First-principles data

Formula, Case, Functional, Remark, Result
Ir(CH2CHCH2)(CO)3(ads) on CH2CHCH2-precovered Ir(211) with a CH2CHCH2 areal density of 2.2 × 10^14 cm⁻², 1.82 nm² cell, optB88-vdW//rev-vdW-DF2, the same calculation in rev-vdW-DF2 missed its lab check on clean surfaces; it may split as it lands; an adsorbed state may be short-lived, change in adsorption energy from the clean surface (positive if weaker) 0.44 eV
HfF4(-111) surface, "reaction Hf* + 4 F* + 4 C2H6(g) → Hf vacancy + Hf(C2H5)4(g) + 4 HF(g) at a top Hf atom (originally bonded to 6 F), 1.78 nm² cell", ωB97M-V//r2SCAN+rVV10, r2SCAN+rVV10 missed its lab check on which materials etch, overall reaction energy per atom removed 12.90 eV